When a Ga atom (bonded to 4 O; 3.42 Å from the defect) at an O vacancy (charge +2; the missing O was bonded to 1 In and 3 Zn; nearest metals Zn at 2.0 Å, Zn at 2.1 Å, In at 2.3 Å, Zn at 2.6 Å and In at 3.2 Å) in amorphous InGaZnO4 is calculated with r2SCAN (remark: not checked against measurements; a learned potential made the glass; without the cell's charged background, about 0.2 eV higher per unit of positive charge; with the core hole its sign may differ), the initial-state Ga 1s core-level binding energy shift relative to the Ga average in the defect-free film is 0.02 eV and the initial-state ΔBE(Ga 1s) vs. the same atom without the defect is 0.43 eV.

We ran r2SCAN on a Ga atom (bonded to 4 O; to 5 O without the defect; 2.38 Å from the defect) at an O vacancy holding one H (charge +1; as H on metal; the missing O was bonded to 2 In and 2 Ga; nearest metals Ga at 2.1 Å, In at 2.2 Å, In at 2.2 Å, Ga at 2.4 Å and In at 3.5 Å) in non-crystalline In–Ga–Zn oxide with [In]:[Ga]:[Zn] = 3:2:1 (remark: not checked against measurements; a learned potential made the glass; without the cell's charged background, about 0.2 eV higher per unit of positive charge; with the core hole its sign may differ) and found that its initial-state Ga 1s core-level binding energy shift relative to the Ga average in the defect-free film is 0.15 eV and its initial-state ΔBE(Ga 1s) vs. the same atom without the defect is 0.18 eV.

When a Ga atom (bonded to 5 O; 3.64 Å from the defect) at interstitial H (charge -1; as a hydroxyl; nearest metals Zn at 2.5 Å, In at 2.7 Å, In at 2.7 Å, In at 2.9 Å and Ga at 3.1 Å) in non-crystalline In–Ga–Zn oxide with [In]:[Ga]:[Zn] = 4:2:3 is calculated with r2SCAN (remark: not checked against measurements; a learned potential made the glass; it may ionize in a larger cell; metals trap two of the electrons, and in HSE06 such forms are almost never as stable as charge +1; without the cell's charged background, about 0.2 eV higher per unit of positive charge; with the core hole its sign may differ), the initial-state Ga 1s core-level binding energy shift relative to the Ga average in the defect-free film is 0.21 eV and the initial-state ΔBE(Ga 1s) vs. the same atom without the defect is 0.11 eV.

We ran r2SCAN on a Ga atom (bonded to 4 O; 3.14 Å from the defect) at an O vacancy holding one H (charge +1; as H on metal; the missing O was bonded to 3 Ga; nearest metals Ga at 1.8 Å, Ga at 2.3 Å, Ga at 2.8 Å, Ga at 3.0 Å and Ga at 3.1 Å) in non-crystalline In–Ga–Zn oxide with [In]:[Ga]:[Zn] = 1:4:1 (remark: not checked against measurements; a learned potential made the glass; without the cell's charged background, about 0.2 eV higher per unit of positive charge; with the core hole its sign may differ) and found that its initial-state Ga 1s core-level binding energy shift relative to the Ga average in the defect-free film is -0.25 eV and its initial-state ΔBE(Ga 1s) vs. the same atom without the defect is 0.02 eV.

We ran r2SCAN on a Ga atom (with a share of the trapped electrons; neighbours O at 1.88, 1.89 and 1.90 Å; nearest metal Ga at 2.42 Å; 3.06 Å from the defect) at an O vacancy holding one H (charge -1; as H on metal; the missing O was bonded to 3 Ga; nearest metals Ga at 1.8 Å, Ga at 2.4 Å, Ga at 2.5 Å, Ga at 2.6 Å and Zn at 3.0 Å) in a-GaZnO (Ga:Zn = 2:1) (remark: not checked against measurements; a learned potential made the glass; metals trap two of the electrons, and in HSE06 such forms are almost never as stable as charge +1; without the cell's charged background, about 0.2 eV higher per unit of positive charge; with the core hole its sign may differ) and found that its initial-state Ga 1s core-level binding energy shift relative to the Ga average in the defect-free film is -0.09 eV and its initial-state ΔBE(Ga 1s) vs. the same atom without the defect is -0.07 eV.

We ran r2SCAN on a Ga atom (bonded to 4 O; 3.86 Å from the defect) at an O vacancy (charge +2; the missing O was bonded to 3 Ga; nearest metals Ga at 2.0 Å, Ga at 2.2 Å, Ga at 2.3 Å, Ga at 3.2 Å and Ga at 3.9 Å) in a-InGaO (In:Ga = 1:5) (remark: not checked against measurements; a learned potential made the glass; without the cell's charged background, about 0.2 eV higher per unit of positive charge; with the core hole its sign may differ) and found that its initial-state Ga 1s core-level binding energy shift relative to the Ga average in the defect-free film is 0.12 eV and its initial-state ΔBE(Ga 1s) vs. the same atom without the defect is 0.45 eV.

We ran r2SCAN on a Ga atom (bonded to 5 O; 1.90 Å from the defect) at an O vacancy (charge +2; the missing O was bonded to 2 Ga and 1 Zn; nearest metals Ga at 1.9 Å, Ga at 2.0 Å, Zn at 2.2 Å, Zn at 3.1 Å and Ga at 3.2 Å) in amorphous Ga-Zn oxide (Ga:Zn = 1:1) (remark: not checked against measurements; a learned potential made the glass; without the cell's charged background, about 0.2 eV higher per unit of positive charge; with the core hole its sign may differ) and found that its initial-state Ga 1s core-level binding energy shift relative to the Ga average in the defect-free film is 0.23 eV and its initial-state ΔBE(Ga 1s) vs. the same atom without the defect is 0.35 eV.

We ran r2SCAN on a Ga atom (neighbours O at 1.85, 1.88, 1.89, 1.93 and 2.26 Å; nearest metal Ga at 3.08 Å; 3.48 Å from the defect) at interstitial H (charge +1; as a hydroxyl; nearest metals Ga at 2.3 Å, Ga at 2.4 Å, Zn at 2.4 Å, Ga at 2.7 Å and Ga at 2.8 Å) in a-GaZnO (Ga:Zn = 5:1) (remark: not checked against measurements; a learned potential made the glass; without the cell's charged background, about 0.2 eV higher per unit of positive charge; with the core hole its sign may differ) and found that its initial-state Ga 1s core-level binding energy shift relative to the Ga average in the defect-free film is -0.09 eV and its initial-state ΔBE(Ga 1s) vs. the same atom without the defect is -0.36 eV.

We ran r2SCAN on a Ga atom (neighbours O at 1.77, 1.83, 1.86 and 2.06 Å; nearest metal Ga at 2.74 Å; 3.21 Å from the defect) at an O vacancy (charge +2; the missing O was bonded to 2 Ga and 1 Zn; nearest metals Zn at 1.9 Å, Ga at 2.2 Å, Zn at 2.5 Å, Zn at 2.6 Å and Ga at 2.9 Å) in amorphous In-Ga-Zn oxide (In:Ga:Zn = 1:1:2) (remark: not checked against measurements; a learned potential made the glass; includes a lasting rearrangement of the glass; without the cell's charged background, about 0.2 eV higher per unit of positive charge; with the core hole its sign may differ) and found that its initial-state Ga 1s core-level binding energy shift relative to the Ga average in the defect-free film is 0.23 eV and its initial-state ΔBE(Ga 1s) vs. the same atom without the defect is 0.58 eV.

When a Ga atom (bonded to 4 O; 3.48 Å from the defect) at an O vacancy holding one H (charge -1; as H on metal; the missing O was bonded to 1 In and 2 Ga; nearest metals Ga at 1.8 Å, In at 2.0 Å, Ga at 2.7 Å, Ga at 3.0 Å and Ga at 3.5 Å) in a-InGaO (In:Ga = 3:1) is calculated with r2SCAN (remark: not checked against measurements; a learned potential made the glass; it may ionize in a larger cell; metals trap two of the electrons, and in HSE06 such forms are almost never as stable as charge +1; without the cell's charged background, about 0.2 eV higher per unit of positive charge; with the core hole its sign may differ), the initial-state Ga 1s core-level binding energy shift relative to the Ga average in the defect-free film is 0.12 eV and the initial-state ΔBE(Ga 1s) vs. the same atom without the defect is 0.04 eV.

When a Ga atom (bonded to 4 O; 3.14 Å from the defect) at interstitial H (charge -1; as a hydroxyl; nearest metals Zn at 2.6 Å, In at 2.6 Å, In at 2.7 Å, Ga at 3.0 Å and Ga at 3.1 Å) in non-crystalline In–Ga–Zn oxide with [In]:[Ga]:[Zn] = 1:3:2 is calculated with r2SCAN (remark: not checked against measurements; a learned potential made the glass; metals trap two of the electrons, and in HSE06 such forms are almost never as stable as charge +1; without the cell's charged background, about 0.2 eV higher per unit of positive charge; with the core hole its sign may differ), the initial-state Ga 1s core-level binding energy shift relative to the Ga average in the defect-free film is 0.12 eV and the initial-state ΔBE(Ga 1s) vs. the same atom without the defect is 0.12 eV.

We ran r2SCAN on a Ga atom (bonded to 5 O; 3.41 Å from the defect) at interstitial H (charge -1; as H on metal; nearest metals Ga at 1.5 Å, Ga at 2.9 Å, Ga at 2.9 Å, Ga at 3.0 Å and Ga at 3.3 Å) in amorphous Ga2O3 (remark: not checked against measurements; a learned potential made the glass; usually not the lowest form at this charge; without the cell's charged background, about 0.2 eV higher per unit of positive charge; with the core hole its sign may differ) and found that its initial-state Ga 1s core-level binding energy shift relative to the Ga average in the defect-free film is -0.21 eV and its initial-state ΔBE(Ga 1s) vs. the same atom without the defect is 0.03 eV.

We ran r2SCAN on a Ga atom (bonded to 4 O; 2.87 Å from the defect) at an O vacancy holding two H (charge +2; as one H on metal and a hydroxyl; the missing O was bonded to 3 In; nearest metals In at 1.9 Å, In at 2.1 Å, In at 2.3 Å, In at 3.1 Å and Ga at 3.3 Å) in amorphous In-Ga-Zn oxide (In:Ga:Zn = 2:1:1) (remark: not checked against measurements; a learned potential made the glass; without the cell's charged background, about 0.2 eV higher per unit of positive charge; with the core hole its sign may differ) and found that its initial-state Ga 1s core-level binding energy shift relative to the Ga average in the defect-free film is 0.04 eV and its initial-state ΔBE(Ga 1s) vs. the same atom without the defect is 0.16 eV.

When a Ga atom (with a share of the trapped electrons; neighbours O at 1.86, 1.96, 2.01 and 2.14 Å; nearest metal In at 2.91 Å; 1.93 Å from the defect) at an O vacancy (charge 0; the missing O was bonded to 1 In and 3 Ga; nearest metals In at 1.8 Å, Ga at 1.9 Å, Ga at 2.3 Å, Ga at 2.3 Å and Ga at 3.2 Å) in a-InGaO (In:Ga = 1:2) is calculated with r2SCAN (remark: not checked against measurements; a learned potential made the glass; with the core hole its sign may differ), the initial-state Ga 1s core-level binding energy shift relative to the Ga average in the defect-free film is 0.31 eV and the initial-state ΔBE(Ga 1s) vs. the same atom without the defect is 0.03 eV.

We ran r2SCAN on a Ga atom (bonded to 4 O; 3.62 Å from the defect) at an O vacancy holding one H (charge +1; as H on metal; the missing O was bonded to 2 Ga and 2 Zn; nearest metals Ga at 1.8 Å, Ga at 2.3 Å, Zn at 2.3 Å, Zn at 2.5 Å and Zn at 3.2 Å) in amorphous In-Ga-Zn oxide (In:Ga:Zn = 1:3:6) (remark: not checked against measurements; a learned potential made the glass; without the cell's charged background, about 0.2 eV higher per unit of positive charge; with the core hole its sign may differ) and found that its initial-state Ga 1s core-level binding energy shift relative to the Ga average in the defect-free film is 0.00 eV and its initial-state ΔBE(Ga 1s) vs. the same atom without the defect is -0.15 eV.

We ran r2SCAN on a Ga atom (bonded to 4 O; 3.48 Å from the defect) at interstitial H (charge -1; as H on metal; nearest metals Ga at 1.7 Å, In at 2.0 Å, Ga at 3.3 Å, In at 3.3 Å and In at 3.4 Å) in amorphous In-Ga oxide (In:Ga = 1:1) (remark: not checked against measurements; a learned potential made the glass; usually not the lowest form at this charge; without the cell's charged background, about 0.2 eV higher per unit of positive charge; with the core hole its sign may differ) and found that its initial-state Ga 1s core-level binding energy shift relative to the Ga average in the defect-free film is -0.28 eV and its initial-state ΔBE(Ga 1s) vs. the same atom without the defect is 0.00 eV.